Relaxed structures from a DFT study of SiH3SiHSiH3 adsorbed on Si-terminated MnP-type RhSi(011) (axes b < a < c) precovered with 8.8 Cl per nm²

They can include metastable forms and reference structures, such as a clean host or a free molecule. Learned potentials proposed many of the starting structures, and made any amorphous part.

A slab (Cl14H7Rh48Si51), relaxed in rev-vdW-DF2 with the first 48 atoms held:
120
Lattice="13.2151 0 0 -5.5688 11.9845 0 0 0 25" pbc="T T F"
Si 12.645 1.027 6
Si 5.431 1.414 6
Si 7.949 4.023 6
Si 0.735 4.41 6
Si 3.253 7.019 6
Si 9.255 7.406 6
Si -1.443 10.016 6
Si 4.559 10.403 6
Rh 10.353 0.718 6.726
Rh 1.421 2.201 6.726
Rh 5.657 3.714 6.726
Rh 9.94 5.197 6.726
Rh 0.961 6.71 6.726
Rh 5.244 8.194 6.726
Rh -3.735 9.707 6.726
Rh 0.548 11.19 6.726
Rh 3.475 0.243 6.992
Rh 7.711 1.756 6.992
Rh -1.221 3.239 6.992
Rh 3.015 4.752 6.992
Rh 7.298 6.235 6.992
Rh -1.681 7.748 6.992
Rh 2.602 9.231 6.992
Rh 6.838 10.744 6.992
Si 3.701 2.543 7.718
Si 9.702 2.93 7.718
Si -0.995 5.539 7.718
Si 5.006 5.926 7.718
Si 7.524 8.535 7.718
Si 0.31 8.922 7.718
Si 2.828 11.531 7.718
Si -4.386 11.918 7.718
Si 0.161 2.173 8.795
Si 6.162 2.559 8.795
Si 8.68 5.169 8.795
Si 1.466 5.556 8.795
Si 3.984 8.165 8.795
Si -3.23 8.552 8.795
Si -0.712 11.161 8.795
Si 5.289 11.548 8.795
Rh 6.848 0.35 9.521
Rh 11.084 1.863 9.521
Rh 2.152 3.346 9.521
Rh 6.388 4.859 9.521
Rh -2.544 6.343 9.521
Rh 1.692 7.856 9.521
Rh 5.975 9.339 9.521
Rh -3.004 10.852 9.521
Rh 4.225 1.398 9.809
Rh 8.447 2.937 9.795
Rh -0.463 4.401 9.79
Rh 3.751 5.927 9.792
Rh 8.056 7.397 9.787
Rh 3.365 10.396 9.791
Rh 7.571 11.91 9.789
Rh -0.941 8.926 9.858
Si 9.096 0.732 10.497
Si 1.948 1.068 10.487
Si 4.404 3.719 10.506
Si 10.474 4.073 10.501
Si -0.285 6.71 10.498
Si 5.787 7.054 10.51
Si 8.246 9.701 10.535
Si 1.099 10.06 10.511
Si 5.626 0.367 11.612
Si 11.64 0.799 11.587
Si 0.966 3.405 11.591
Si 6.922 3.792 11.598
Si 9.491 6.422 11.611
Si 2.255 6.791 11.583
Si 4.794 9.382 11.591
Si -2.479 9.775 11.573
Rh 7.616 1.568 12.298
Rh -1.338 3.083 12.291
Rh 2.929 4.581 12.303
Rh 7.175 6.074 12.315
Rh 2.494 9.085 12.31
Rh 6.757 10.573 12.312
Rh 3.321 0.034 12.385
Rh 0.711 1.157 12.473
Rh 4.979 2.572 12.476
Rh 9.212 4.134 12.467
Rh 0.298 5.62 12.48
Rh 4.531 7.128 12.485
Rh -1.759 7.579 12.46
Rh 4.137 11.6 12.46
Rh 8.811 8.61 12.643
Rh -0.163 10.099 12.573
Si 9.811 1.954 13.32
Si 5.123 4.936 13.324
Si -1.937 5.19 13.329
Si 1.935 11.241 13.318
Si 2.768 2.227 13.352
Si 0.533 7.903 13.36
Si 6.549 8.214 13.397
Si -4.307 10.991 13.377
H -1.905 7.274 14.052
H 8.809 7.946 14.193
H -0.15 10.229 14.249
Cl 6.353 1.926 14.385
Cl -0.479 2.123 14.384
Cl 1.676 4.947 14.389
Cl 8.083 5.139 14.407
Cl 3.351 8.099 14.395
Si -1.723 10.841 14.423
Cl 5.482 10.955 14.386
Si -2.832 8.734 14.456
Cl 9.697 1.97 15.384
Cl 2.761 2.174 15.433
Cl 5.022 4.912 15.387
Cl -1.936 5.156 15.409
Cl 2.046 11.133 15.397
Cl 0.401 7.847 15.456
Cl 6.485 8.12 15.474
Cl -4.609 11.065 15.482
H -2.882 8.097 15.811
H 5.241 0.689 16.732
Si -1.21 11.482 16.659
H -0.523 10.278 17.216
H -2.482 11.707 17.396

A slab (Cl14H7Rh48Si51), relaxed in rev-vdW-DF2 with the first 48 atoms held:
120
Lattice="13.2151 0 0 -5.5688 11.9845 0 0 0 25" pbc="T T F"
Si 12.645 1.027 6
Si 5.431 1.414 6
Si 7.949 4.023 6
Si 0.735 4.41 6
Si 3.253 7.019 6
Si 9.255 7.406 6
Si -1.443 10.016 6
Si 4.559 10.403 6
Rh 10.353 0.718 6.726
Rh 1.421 2.201 6.726
Rh 5.657 3.714 6.726
Rh 9.94 5.197 6.726
Rh 0.961 6.71 6.726
Rh 5.244 8.194 6.726
Rh -3.735 9.707 6.726
Rh 0.548 11.19 6.726
Rh 3.475 0.243 6.992
Rh 7.711 1.756 6.992
Rh -1.221 3.239 6.992
Rh 3.015 4.752 6.992
Rh 7.298 6.235 6.992
Rh -1.681 7.748 6.992
Rh 2.602 9.231 6.992
Rh 6.838 10.744 6.992
Si 3.701 2.543 7.718
Si 9.702 2.93 7.718
Si -0.995 5.539 7.718
Si 5.006 5.926 7.718
Si 7.524 8.535 7.718
Si 0.31 8.922 7.718
Si 2.828 11.531 7.718
Si -4.386 11.918 7.718
Si 0.161 2.173 8.795
Si 6.162 2.559 8.795
Si 8.68 5.169 8.795
Si 1.466 5.556 8.795
Si 3.984 8.165 8.795
Si -3.23 8.552 8.795
Si -0.712 11.161 8.795
Si 5.289 11.548 8.795
Rh 6.848 0.35 9.521
Rh 11.084 1.863 9.521
Rh 2.152 3.346 9.521
Rh 6.388 4.859 9.521
Rh -2.544 6.343 9.521
Rh 1.692 7.856 9.521
Rh 5.975 9.339 9.521
Rh -3.004 10.852 9.521
Rh 4.235 1.406 9.799
Rh 8.45 2.935 9.789
Rh -0.472 4.397 9.796
Rh 3.75 5.929 9.793
Rh 8.051 7.396 9.833
Rh -0.95 8.913 9.833
Rh 3.362 10.395 9.794
Rh 7.574 11.935 9.786
Si 9.096 0.733 10.512
Si 1.963 1.067 10.508
Si 4.415 3.725 10.501
Si 10.458 4.075 10.548
Si -0.289 6.705 10.508
Si 5.776 7.055 10.504
Si 8.218 9.745 10.465
Si 1.093 10.052 10.511
Si 5.658 0.386 11.598
Si 11.628 0.822 11.598
Si 0.952 3.396 11.594
Si 6.96 3.832 11.613
Si 9.482 6.368 11.577
Si 2.26 6.805 11.59
Si 4.784 9.397 11.586
Si -2.479 9.748 11.609
Rh 3.351 0.058 12.299
Rh 7.625 1.582 12.314
Rh -1.331 3.1 12.337
Rh 2.926 4.578 12.294
Rh 2.498 9.089 12.319
Rh 6.759 10.58 12.281
Rh 0.706 1.132 12.474
Rh 4.998 2.598 12.466
Rh 0.322 5.633 12.492
Rh 7.186 6.085 12.48
Rh 4.55 7.138 12.49
Rh -1.781 7.559 12.483
Rh 8.78 8.562 12.48
Rh -0.181 10.103 12.48
Rh 4.127 11.611 12.487
Rh 9.239 4.139 12.667
Si 2.772 2.215 13.326
Si 5.094 4.92 13.325
Si -4.269 10.909 13.311
Si 1.894 11.232 13.332
Si 9.831 1.911 13.408
Si -1.866 5.22 13.403
Si 0.51 7.944 13.351
Si 6.553 8.299 13.372
H 6.966 5.793 14.063
H -1.71 8.027 14.05
H 8.606 3.794 14.177
Cl 6.385 2.006 14.407
Cl -0.445 2.096 14.403
Cl 1.708 4.944 14.395
Si -3.438 7.698 14.432
Cl 3.38 8.105 14.406
Cl 5.513 10.925 14.383
Cl -1.353 11.075 14.392
Si 8.69 5.592 14.471
Cl 2.843 2.119 15.39
Cl 5.057 4.906 15.408
Cl 0.42 7.932 15.442
Cl -4.426 11.013 15.387
Cl 1.916 11.13 15.395
Cl 9.777 1.803 15.484
Cl -1.698 5.045 15.507
Cl 6.571 8.165 15.472
H 8.145 5.26 15.825
Si -2.962 8.373 16.68
H -2.082 9.566 16.751
H -2.306 7.203 17.327
H 8.933 8.612 17.325

A slab (Cl14H7Rh48Si51), relaxed in rev-vdW-DF2 with the first 48 atoms held:
120
Lattice="13.2151 0 0 -5.5688 11.9845 0 0 0 25" pbc="T T F"
Si 12.645 1.027 6
Si 5.431 1.414 6
Si 7.949 4.023 6
Si 0.735 4.41 6
Si 3.253 7.019 6
Si 9.255 7.406 6
Si -1.443 10.016 6
Si 4.559 10.403 6
Rh 10.353 0.718 6.726
Rh 1.421 2.201 6.726
Rh 5.657 3.714 6.726
Rh 9.94 5.197 6.726
Rh 0.961 6.71 6.726
Rh 5.244 8.194 6.726
Rh -3.735 9.707 6.726
Rh 0.548 11.19 6.726
Rh 3.475 0.243 6.992
Rh 7.711 1.756 6.992
Rh -1.221 3.239 6.992
Rh 3.015 4.752 6.992
Rh 7.298 6.235 6.992
Rh -1.681 7.748 6.992
Rh 2.602 9.231 6.992
Rh 6.838 10.744 6.992
Si 3.701 2.543 7.718
Si 9.702 2.93 7.718
Si -0.995 5.539 7.718
Si 5.006 5.926 7.718
Si 7.524 8.535 7.718
Si 0.31 8.922 7.718
Si 2.828 11.531 7.718
Si -4.386 11.918 7.718
Si 0.161 2.173 8.795
Si 6.162 2.559 8.795
Si 8.68 5.169 8.795
Si 1.466 5.556 8.795
Si 3.984 8.165 8.795
Si -3.23 8.552 8.795
Si -0.712 11.161 8.795
Si 5.289 11.548 8.795
Rh 6.848 0.35 9.521
Rh 11.084 1.863 9.521
Rh 2.152 3.346 9.521
Rh 6.388 4.859 9.521
Rh -2.544 6.343 9.521
Rh 1.692 7.856 9.521
Rh 5.975 9.339 9.521
Rh -3.004 10.852 9.521
Rh 8.053 7.399 9.731
Rh 3.362 10.383 9.716
Rh 4.235 1.403 9.781
Rh 8.449 2.918 9.817
Rh -0.486 4.378 9.773
Rh 3.737 5.926 9.792
Rh -0.944 8.911 9.789
Rh 7.573 11.909 9.819
Si 1.955 1.075 10.472
Si 4.399 3.729 10.47
Si 10.467 4.058 10.471
Si 5.761 7.119 10.476
Si 1.096 10.051 10.468
Si 9.112 0.667 10.575
Si -0.265 6.674 10.582
Si 8.194 9.699 10.582
Si 5.659 0.388 11.59
Si 11.584 0.76 11.62
Si 0.913 3.391 11.554
Si 6.944 3.801 11.612
Si 9.404 6.443 11.554
Si 2.158 6.753 11.648
Si -2.517 9.73 11.571
Si 4.811 9.393 11.656
Rh 7.049 6.072 12.141
Rh 2.431 9.165 12.203
Rh 3.326 0.084 12.262
Rh 4.338 7.069 12.344
Rh -1.734 7.564 12.334
Rh 7.597 1.57 12.362
Rh 4.991 2.609 12.427
Rh -1.323 3.088 12.413
Rh 9.177 4.079 12.448
Rh 2.849 4.482 12.378
Rh -0.226 10.105 12.431
Rh 0.659 1.066 12.516
Rh 6.728 10.546 12.468
Rh 8.843 8.728 12.593
Rh 4.121 11.651 12.624
Rh 0.287 5.67 12.866
Si -2.08 5.306 13.045
Si 2.804 2.182 13.342
Si 5.103 4.97 13.279
Si 0.582 8.036 13.35
Si 1.834 11.23 13.329
Si 9.797 1.954 13.396
Si -4.185 10.935 13.456
H 7.292 11.929 13.497
H -1.349 3.002 14.065
Cl 7.285 7.42 14.086
Cl -1.331 11.104 14.327
Cl 6.341 2.059 14.381
Si 0.263 2.416 14.394
Si 1.589 4.384 14.395
Cl -2.739 8.046 14.519
Cl 4.22 8.079 14.541
Si 5.979 9.445 14.488
Cl 8.515 4.708 14.684
H -2.336 5.264 14.699
Si -0.76 5.475 15.124
Cl 4.761 11.112 15.086
Cl 5.201 4.983 15.352
Cl 1.022 8.146 15.392
Cl 1.682 11.264 15.398
Cl 3.102 2.019 15.458
Cl 9.931 2.045 15.48
Cl -4.186 11.053 15.527
H -0.186 1.755 15.657
H 2.08 4.86 15.727
H -0.768 4.198 15.92
H -0.992 6.604 16.044
Cl 6.642 9.117 16.454

A slab (Cl14Rh48Si48), relaxed in rev-vdW-DF2 with the first 48 atoms held:
110
Lattice="13.2151 0 0 -5.5688 11.9845 0 0 0 25" pbc="T T F"
Si 12.645 1.027 6
Si 5.431 1.414 6
Si 7.949 4.023 6
Si 0.735 4.41 6
Si 3.253 7.019 6
Si 9.255 7.406 6
Si -1.443 10.016 6
Si 4.559 10.403 6
Rh 10.353 0.718 6.726
Rh 1.421 2.201 6.726
Rh 5.657 3.714 6.726
Rh 9.94 5.197 6.726
Rh 0.961 6.71 6.726
Rh 5.244 8.194 6.726
Rh -3.735 9.707 6.726
Rh 0.548 11.19 6.726
Rh 3.475 0.243 6.992
Rh 7.711 1.756 6.992
Rh -1.221 3.239 6.992
Rh 3.015 4.752 6.992
Rh 7.298 6.235 6.992
Rh -1.681 7.748 6.992
Rh 2.602 9.231 6.992
Rh 6.838 10.744 6.992
Si 3.701 2.543 7.718
Si 9.702 2.93 7.718
Si -0.995 5.539 7.718
Si 5.006 5.926 7.718
Si 7.524 8.535 7.718
Si 0.31 8.922 7.718
Si 2.828 11.531 7.718
Si -4.386 11.918 7.718
Si 0.161 2.173 8.795
Si 6.162 2.559 8.795
Si 8.68 5.169 8.795
Si 1.466 5.556 8.795
Si 3.984 8.165 8.795
Si -3.23 8.552 8.795
Si -0.712 11.161 8.795
Si 5.289 11.548 8.795
Rh 6.848 0.35 9.521
Rh 11.084 1.863 9.521
Rh 2.152 3.346 9.521
Rh 6.388 4.859 9.521
Rh -2.544 6.343 9.521
Rh 1.692 7.856 9.521
Rh 5.975 9.339 9.521
Rh -3.004 10.852 9.521
Rh 4.248 1.417 9.733
Rh -0.95 8.93 9.712
Rh 8.447 2.935 9.785
Rh -0.458 4.4 9.791
Rh 3.752 5.931 9.789
Rh 8.047 7.382 9.755
Rh 3.362 10.398 9.798
Rh 7.571 11.924 9.803
Si 9.098 0.729 10.522
Si 1.964 1.07 10.482
Si 4.403 3.717 10.509
Si 10.48 4.076 10.514
Si -0.285 6.728 10.465
Si 5.78 7.067 10.507
Si 8.236 9.71 10.513
Si 1.072 10.05 10.509
Si 5.625 0.381 11.644
Si 11.636 0.82 11.615
Si 0.952 3.382 11.604
Si 6.93 3.789 11.592
Si 9.493 6.436 11.646
Si 2.25 6.789 11.596
Si 4.797 9.418 11.609
Si -2.424 9.795 11.696
Rh 3.312 0.149 12.181
Rh -1.69 7.567 12.162
Rh 7.619 1.577 12.29
Rh -1.355 3.114 12.326
Rh 2.924 4.566 12.293
Rh 7.176 6.096 12.266
Rh 2.491 9.068 12.308
Rh 8.814 8.609 12.438
Rh 6.769 10.588 12.351
Rh 0.697 1.148 12.498
Rh 5.002 2.62 12.486
Rh 9.188 4.136 12.453
Rh 0.315 5.608 12.469
Rh 4.53 7.141 12.488
Rh -0.149 10.121 12.456
Rh 4.13 11.617 12.508
Si 9.811 1.982 13.345
Si 5.112 4.956 13.344
Si -1.96 5.352 13.295
Si 0.391 7.929 13.31
Si 6.59 8.251 13.303
Si -4.12 10.923 13.287
Si 1.863 11.222 13.337
Si 2.792 2.18 13.357
Cl 6.371 1.952 14.385
Cl -0.454 2.143 14.403
Cl 1.669 4.949 14.381
Cl 8.027 5.116 14.357
Cl 3.333 8.102 14.393
Cl 5.531 10.98 14.421
Cl -3.813 10.665 15.314
Cl 9.7 2.008 15.406
Cl 2.852 2.084 15.416
Cl 4.997 4.973 15.404
Cl -2.047 5.435 15.354
Cl 0.18 8.078 15.357
Cl 6.778 8.142 15.358
Cl 1.857 11.121 15.4
